DFT results

| crystal | symmetry | case | functional | remark | result |
|---|---|---|---|---|---|
| beta-Ga₂O₃ | C2/m | oxygen-site sulfur, charge +1, spin 1/2, on the O site with 3 Ga at a mean 1.91 Å, about C1 symmetry, nucleus: Ga with 3 O at 1.80 to 1.83 Å and 1 S at 2.22 Å, 2.22 Å from the atom with the most spin | HSE06 hybrid DFT | this charge is never the stable one; the isotropic part lacks core polarization | ⁶⁹Ga principal hyperfine coupling constant (smallest in magnitude) -39.6 MHz; middle principal value of A(⁶⁹Ga) by magnitude -41.4 MHz; principal value of A(⁶⁹Ga) with the greatest magnitude -44.7 MHz |
| anatase TiO₂ | - | oxygen-site nitrogen paired with oxygen-site nitrogen, charge +1, spin 1/2, about Cs symmetry, nucleus: N with 1 N at 1.31 Å and 3 Ti at 2.05 to 2.23 Å, part of the defect and with the most spin | r2SCAN on HSE06 geometries | this charge is never the stable one; in a test radical the isotropic part was over 25% off the all-electron value | ¹⁴N isotropic hyperfine coupling constant 20.3 MHz; axial part b of the ¹⁴N hyperfine interaction (A∥ = a_iso + 2b) 18.2 MHz |
| otherwise hydrogen-covered germanium (110) face | - | band of the scissor of PH2 bonded to Ge (one mode per cell) at the reacting site after the step PH3(g) → PH2* + H* (at two bonded surface atoms (bare Ge and bare Ge)), 1.4 nm² cell | DFT (PBEsol) | not checked against measurements; another conformer than in r2SCAN+rVV10; the product may have lower forms | out-of-plane IR intensity per cell 0.4 km/mol |
| bare Pd(111) | - | O atom (in CO; bonded to C) of reacted Mo(CO)6 (split into C5MoO5 (on Pd) and CO (on Pd)), coverage 0.95 per nm² | PBEsol ΔSCF on r2SCAN+rVV10 geometries | not checked against measurements; other products may be lower | O 1s XPS chemical shift (work function of the adsorbate-free surface added) from O bound to C in gas-phase molybdenum hexacarbonyl -3.56 eV |
| hydroxylated α-Al₂O₃(0001) surface with 15.3 nm⁻² of bridging OH | - | reaction O-H* + Si3H8 → O-SiH2(SiH3)* + SiH4 (first ligand exchange), 1.37 nm² cell | r2SCAN+rVV10 | not checked against measurements | E(pre-reaction complex) − E(surface) − E(gas-phase reactant) -0.54 eV; E_rxn (non-interacting reactants to non-interacting products) 0.48 eV; energy of the separated products relative to the separated reactants for the best site identified -1.17 eV; reaction energy ΔE_r before product desorption, referenced to the separated reactants 0.17 eV; energy change on desorption of the product molecule (adsorbed → gas) 0.31 eV |
| pristine TiN (100) facet | - | O atom (in C6H5CoO; bonded to C, and to Ti of the surface) of the adsorbed product of the step CoCp(CO)2 → Co(C5H5)(CO)* + CO*, coverage 0.86 per nm² | r2SCAN ΔSCF on r2SCAN+rVV10 geometries | not checked against measurements; the product may have lower forms | ΔE_B(O 1s) + Φ(adsorbate-free surface), relative to gaseous (C5H5)Co(CO)2, O bonded to C -4.10 eV; initial-state part of the O 1s shift (relative to O bonded to C in gaseous CoCp(CO)2, after adding the adsorbate-free surface's work function) -1.63 eV; final-state (screening) part of the O 1s shift (relative to O bonded to C in gaseous CoCp(CO)2, after adding the adsorbate-free surface's work function) -2.47 eV |
| amorphous In-Ga-O with In:Ga = 1:2 | - | Ga atom (neighbours O at 1.83, 1.83 and 1.84 Å; H at 1.68 Å; nearest metal Ga at 3.00 Å; 1.68 Å from the defect) at an O vacancy holding two H (charge +2; as one H on metal and a hydroxyl; the missing O was bonded to 3 Ga; nearest metals Ga at 2.0 Å, Ga at 2.1 Å, Ga at 2.3 Å, Ga at 2.8 Å and Ga at 3.1 Å) | r2SCAN ΔSCF | not checked against measurements; a learned potential made the glass; without the cell's charged background, about 0.2 eV higher per unit of positive charge | Ga 2p XPS binding energy shift vs. the mean over Ga atoms in the defect-free film 0.33 eV |
| substrate-free ZrO₂ film 3 cation layers thick, cut parallel to the (110) plane of the monoclinic P21/c crystal | - | bare | r2SCAN+rVV10 | not checked against measurements; it may have no barrier to the lower form; only metastable | ΔE above the lowest-energy configuration found for the same film 104 meV per cation |
| amorphous In-Zn-O with In:Zn = 1:5 | - | Zn atom (with a share of the trapped electrons; neighbours O at 2.00, 2.04 and 2.09 Å; nearest metal Zn at 2.60 Å; 4.53 Å from the defect) at interstitial H (charge -1; as a hydroxyl; nearest metals Zn at 2.5 Å, Zn at 2.5 Å, Zn at 2.5 Å, Zn at 2.6 Å and Zn at 3.1 Å) | LAK ΔSCF on r2SCAN geometries | not checked against measurements; a learned potential made the glass; it may ionize in a larger cell; metals trap two of the electrons, and in HSE06 such forms are almost never as stable as charge +1; without the cell's charged background, about 0.2 eV higher per unit of positive charge | Zn 2p XPS binding energy shift vs. the mean over Zn atoms in the defect-free film -0.11 eV |
| bare Ir(111) | - | Cl atom (bonded to Ge) of intact adsorbed GeCl4, coverage 0.98 per nm² | RPBE ΔSCF on r2SCAN+rVV10 geometries | its lab check passed, but had no case like this; partly dissociated, with a bond stretched by over 18%; at best metastable, as a reacted form is lower; a charge-transfer final state, so the main line may lie higher | Cl 2p3/2 binding energy (referenced to the Fermi level, calibrated to one measured line) 198.15 eV |
| wurtzite ZnO | P63mc | Sb on Zn's site, charge +2, 1 unpaired electron, no free-carrier scattering, 1e20 defects/cm³ | r2SCAN + T-matrix and Boltzmann transport | this method missed its lab check on dopants that give free carriers; the defect's scattering is probably a little low; leaves out scattering by the defect's spin or reorientation; the longest shear waves are probably too slow | avg. phonon-defect relaxation rate 1/τ_def (f = 0.5 THz) 3.7 ns⁻¹; avg. phonon-defect relaxation rate 1/τ_def (f = 1 THz) 160 ns⁻¹ |
| α-cristobalite SiO2(101) with 4.9 single silanols per nm² | - | reaction O-SiCl3* + OH → O-SiCl2(OH)* + Cl (ligand's substitution by a radical; following O-H* + SiCl4 → O-SiCl3* + HCl; the grafted Si is bonded to one O of the surface), 1.63 nm² cell | RPBE//r2SCAN+rVV10 | not checked against measurements | E(pre-reaction complex) − E(surface) − E(gas-phase reactant) 0.01 eV; E_rxn (non-interacting reactants to non-interacting products) -0.87 eV; energy of the separated products relative to the separated reactants for the best site identified -1.05 eV; reaction energy ΔE_r before product desorption, referenced to the separated reactants -1.02 eV; energy change on desorption of the product molecule (adsorbed → gas) 0.15 eV |
| cubic Sc₂O₃ | Ia3̄ | scandium-site zirconium paired with scandium-site zirconium, in its lowest form at each charge | r2SCAN meta-GGA | the supercell may bias an open shell's anisotropy; not checked against measurements | lowest principal value of the defect elastic dipole, q = -1, Fermi energy at the valence-band maximum (expansion positive) 7.2 eV; middle eigenvalue of the elastic dipole tensor, charge state -1, E_F at the valence band maximum (positive for lattice expansion) 10.1 eV; maximum eigenvalue of the elastic dipole tensor P_ij for q = -1 and E_F = E_VBM (positive = expansive) 12.3 eV |
| amorphous Ga-Zn-O with Ga:Zn = 1:5 | - | Zn atom (bonded to 4 O; 3.06 Å from the defect) at an O vacancy holding two H (charge +2; as one H on metal and a hydroxyl; the missing O was bonded to 4 Zn; nearest metals Zn at 1.9 Å, Zn at 1.9 Å, Zn at 2.3 Å, Zn at 2.9 Å and Zn at 3.1 Å) | LAK on r2SCAN geometries | such values missed their lab check; a learned potential made the glass | nuclear quadrupole coupling constant C_Q of ⁶⁷Zn 18.6 MHz |
| reaction Ru(Me-amd)2(CO)2* → Ru(CH3NC(CH3)NCH2)(Me-amd)(CO)2* + H* on Ru(0001) precovered with 23.9 B per nm² | - | 1.59 nm² cell, Me-amd: N,N'-dimethylacetamidinate | harmonic transition-state theory on RPBE//rev-vdW-DF2 | the saddle has no imaginary mode on a rigid slab; the surface itself rearranges; the search may have missed a lower arrangement of the layer; may be too fast, as any rise to the separated fragments isn't counted | base-10 logarithm of the reactive sticking coefficient at 300 °C -14.0 |
| SiHI₂ on Si-terminated NiSi₂(111) with 6.1 I atoms per nm² preadsorbed | - | 1.15 nm² cell | rev-vdW-DF2 | this method missed its lab check on clean surfaces | E_form (ref. HI(g), SiH₄(g), H₂(g)) -1.55 eV; E_ads − E_ads(clean surface), positive if weaker 0.93 eV |